First-principles data

Mn5BeTe6 [Cm, #8] / LDA (remark: not the ground state; doubtful: it includes the strain energy of another functional's geometry) / energy relative to the composition-weighted average of BeTe and MnTe in their F-43m forms 6.565 meV/atom